| Compound | Space group | Case | Theory | Remark | Work function [eV] | experiment |
|---|---|---|---|---|---|---|
| CdO(1 1 0) | #225 | t<sub>film</sub> = 9.9 Å | r²SCAN | doubtful | 5.0 | - |
| YCuCoP<sub>2</sub>(1 0 0) | #119 | t<sub>film</sub> = 3.9 Å | LDA | - | 4.8 | - |
| AgSn<sub>2</sub>(1 1 0) | #139 | t<sub>film</sub> = 11.4 Å | PBE | - | 4.2 | - |
| SrSi<sub>2</sub>(11-20) | #164 | t<sub>film</sub> = 9.9 Å | vdW-DF-cx | - | 3.3 | - |
| ordered W<sub>0.5</sub>Mo<sub>0.5</sub>Si<sub>2</sub>(0 1 0) | #65 | t<sub>film</sub> = 15.7 Å | PBEsol | - | 4.5 | - |
| Th<sub>3</sub>Si<sub>2</sub>(1 0 1) | #127 | t<sub>film</sub> = 5.4 Å | r2SCAN+SOC | - | 3.1 | - |
| NbMoS<sub>2</sub>Se<sub>2</sub> | - | 2D slab | PBE | doubtful | 5.7 | - |
| MoP | P-6m2 | (11-20) surface, 11.3 Å film | PBEsol | - | 4.7 | - |
| AgS(0 1 0) | #15 | t<sub>film</sub> = 8.5 Å | PBEsol | - | 5.2 | - |
| Heusler Ni<sub>2</sub>MnSn(1 1 0) | #225 | t<sub>film</sub> = 8.4 Å | PBE | - | 4.2 | - |
| ordered Ge<sub>0.5</sub>SiSn<sub>0.5</sub>C(1 0 0) | #44 | t<sub>film</sub> = 9.3 Å | rev-vdW-DF2 | - | 4.5 | - |
| WC-type NbN(11-20) | - | t<sub>film</sub> = 7.3 Å | PBEsol | - | 4.1 | NbN (phase not stated): work function = 3.92 eV |
| D019 YAl3 | P63/mmc | (0001) surface, 9.1 Å film | PBE | - | 3.8 | - |
| Ag<sub>3</sub>Al<sub>4</sub>(1 0 0) | #12 | t<sub>film</sub> = 17.2 Å | PBEsol | - | 4.2 | - |
| η-AuSn4 | Ccce | (110) surface, 11.5 Å film | PBEsol | - | 4.2 | - |
| HfSeTe | - | P incorporated on the Se sublattice in a sheet, in-plane strain ε<sub>xx</sub> = ε<sub>yy</sub> = +2.4%, 25% P | r²SCAN | - | 5.9 | - |
| VTaNbC<sub>3</sub>(0 1 0) | #44 | t<sub>film</sub> = 4.4 Å | PBEsol | - | 3.6 | - |
| NbP(1 1 0) | #109 | t<sub>film</sub> = 5.9 Å | PW91 | - | 3.9 | - |
| RhCo(10-10) | #194 | t<sub>film</sub> = 9.1 Å | WC | - | 4.8 | - |
| TaW(0 1 0) | #65 | t<sub>film</sub> = 13.9 Å | PBE | - | 4.8 | - |
| Fe3PtNi2 | Cmmm | (100) surface, 7.3 Å film | LDA | - | 4.6 | - |
| Hf2CSi | Imm2 | (100) surface, 7.7 Å film | r²SCAN | - | 3.8 | - |
| Zr<sub>2</sub>PtCu(1 1 0) | #123 | t<sub>film</sub> = 9.4 Å | PBEsol | - | 3.8 | - |
| ordered Hf<sub>0.5</sub>Ti<sub>0.5</sub>SSe | - | Br incorporated on the S sublattice in a sheet, in-plane strain ε<sub>xx</sub> = ε<sub>yy</sub> = -1.6%, 25% Br | PBEsol | doubtful | 5.1 | - |